DFT results

Crystal; Space group; Method; Result
Mg-Ti-Zn compound MgTiZn6; P4/mmm, No. 123; r2SCAN; "nearest neighbours (Ti–Zn) 2.71 Å; nearest neighbours (Zn–Zn) 2.71 Å; nearest neighbours (Mg–Zn) 2.78 Å"
MgSn2F6 (magnesium tin fluoride); P2_1/c, No. 14; r2SCAN; "shear modulus 7.8 GPa; Young's modulus 18.6 GPa; Poisson ratio 0.19; density 3.73 g/cm³; hydrostatic bulk modulus 8.9 GPa; universal anisotropy index 1.9"
Ti4Cu2N (titanium copper nitride); Fd-3m, No. 227; r2SCAN; "mean Bader basin volume (Ti) 11.2 Å³; mean Bader basin volume (Cu) 18.1 Å³; mean Bader basin volume (N) 11.8 Å³"
Fr1 La1 O6 Se2; C2/c, No. 15; r2SCAN; volume 19 Å³ per atom
Co2Ta9S6 (cobalt tantalum sulfide); P-62m, No. 189; r2SCAN; "permittivity at 633 nm (ε1) 6.7; permittivity at 633 nm (ε2) 20"
BaPt2GaSi; P4/nmm; r2SCAN; "electrons per atom (filled shells, Ba 5p) 5.9; band centre from the Fermi level (filled shells, Ba 5p) -13.18 eV; electrons per atom (filled shells, Pt 5d) 9.1; band centre from the Fermi level (filled shells, Pt 5d) -3.66 eV; electrons per atom (filled shells, Ga 4s) 1.4; band centre from the Fermi level (filled shells, Ga 4s) -6.21 eV"
Bi12 F5 O16; P-1, No. 2; r2SCAN; "hole mass (at 2° from a) 10 m_e; hole mass (at 15° from b) 33 m_e"
Ba2DyCu3O7 (barium dysprosium copper oxide); Pmmm, No. 47; r2SCAN; "electrons per atom (filled shells, Ba 5p) 5.9; band centre from the Fermi level (filled shells, Ba 5p) -10.89 eV; electrons per atom (filled shells, Dy 5d) 1.2; band centre from the Fermi level (filled shells, Dy 5d) -3.71 eV; electrons per atom (filled shells, Cu 3d) 9.2; band centre from the Fermi level (filled shells, Cu 3d) -2.78 eV"
Mg6Ga12Sn; R-3; r2SCAN; "reflectance (450 nm) 78 %; reflectance (550 nm) 79 %; reflectance (633 nm) 79 %; reflectance (650 nm) 79 %"
CuMoF6 (copper molybdenum fluoride); P-1, No. 2; r²SCAN+U shifted to the HSE06 gap; "refractive index at long wavelengths 1.75; electronic permittivity 3.08; refractive index at 589 nm 1.99; birefringence at long wavelengths 0.136; birefringence at 589 nm 0.465; onset of direct absorption at 1 per μm 2.25 eV"
Co-Pd-In compound CoPdIn2; P4/mmm, No. 123; r2SCAN; "mean Bader charge (Co) -0.25 e; mean Bader charge (Pd) -0.62 e; mean Bader charge (In) 0.43 e"
ScCu2Ge2 (scandium copper germanide); I4/mmm, No. 139; r2SCAN; resistivity times mean free path along worst axis 22.0 ×10⁻¹⁶ Ω m²
Y-Ni-In compound Y2Ni2In3; C2/m, No. 12; r2SCAN; bulk modulus 88 GPa
Ca3RhGe3 (calcium rhodium germanide); Cmcm, No. 63; r2SCAN; "mean Bader charge (Ca) 1.35 e; mean Bader charge (Rh) -0.96 e; mean Bader charge (Ge) -1.03 e"
Ba-Rh-Au-In compound Ba8RhAu2In; P2/m, No. 10; r2SCAN; "mean Bader charge (Ba) 0.93 e; mean Bader charge (Rh) -2.01 e; mean Bader charge (Au) -1.68 e; mean Bader charge (In) -2.05 e"
Ca-Ni-Ga compound Ca2NiGa3; Cm, No. 8; r2SCAN; "elastic constant (C11) 80.0 GPa; elastic constant (C12) 41.2 GPa; elastic constant (C13) 36.7 GPa; elastic constant (C22) 131 GPa; elastic constant (C23) 42.2 GPa; elastic constant (C33) 101 GPa"
CaNi2P2 (calcium nickel phosphide); I4/mmm, No. 139; r2SCAN; "interband ε2 (3 eV) 11; interband ε2 (5 eV) 6.1"
Ac2 O6 S1; C2/c, No. 15; r2SCAN; "mean Bader basin volume (Ac) 21.8 Å³; mean Bader basin volume (S) 3.5 Å³; mean Bader basin volume (O) 14.7 Å³"
FrAlTe2 (francium aluminum telluride); C2/c, No. 15; r²SCAN+rVV10; "nearest neighbours (Al–Te) 2.63 Å; nearest neighbours (Fr–Te) 4.00 Å"
LiPr(SO4)2; P21/c; r2SCAN; "mean Bader charge (Li) 0.91 e; mean Bader charge (Pr) 2.41 e; mean Bader charge (S) 4.11 e; mean Bader charge (O) -1.44 e"
Y6PdSe5 (yttrium palladium selenide); C2/m, No. 12; r2SCAN; energy of formation -1.9 eV per atom
NaGaPaCl6; P-31c; r²SCAN+rVV10; net moment 0.1 μB per atom
Ca-Ga-Sn compound CaGaSn; P3m1, No. 156; r2SCAN; "permittivity at 633 nm (ε1) 2.4; permittivity at 633 nm (ε2) 17"
CuB2C8N8; C2/m; r²SCAN+rVV10; magnetisation 0.042 T